Computed values

DFT-PBEsol run on (0 1 0)-oriented TaMn2B4 surface in No. 71, t_film = 6.2 Å finished: E_vac − E_F = 5.00 eV
MS-PBEl run on Sr2TaNb4CO8 in No. 42, intermediate pair finished: average DOS within approximately ±0.4 eV of the Fermi level = 0.185 states/eV per atom
DFT (r2SCAN) run on Cr4GeSe8 in R-3m finished: average DOS within approximately ±0.4 eV of the Fermi level = 0.430 states/eV per atom, spin polarization near the Fermi level = 58.89 %, maximum site-projected spin moment = 3.063 Bohr magnetons
optB88-vdW run on Sc5TeSe5 in No. 2, Cl at the Se position (site 3 of 3), 1 out of 15 (remark: doubtful: it includes the strain energy of another functional's geometry) finished: energy of substitution = 0.14 eV
hybrid DFT (HSE06) run on chalcopyrite MgGeP2, Sn at the P position, 1 out of 16 (remark: doubtful: it includes the strain energy of another functional's geometry) finished: energy of substitution = 2.06 eV
hybrid DFT (HSE06) run on Pt3Al in No. 140, Au at the Pt position (site 1 of 2), 1 out of 24 (remark: doubtful: it includes the strain energy of another functional's geometry) finished: energy of substitution = 0.70 eV
r²SCAN+D3(BJ) run on Sn4PtS10 in P-3m1, Sb substituting for S (site 3 of 5), 1 in 30 finished: unit-cell edge length a = 3.641 Å, c = 29.27 Å, ⟨d_NN⟩ (dopant site, 3-fold coordination) = 2.891 Å, relative change in volume per atom = 1.410 %
DFT (LDA) run on (0 0 1)-oriented ScGa2AlO6 surface in No. 15, t_film = 10.3 Å finished: electron affinity = 4.35 eV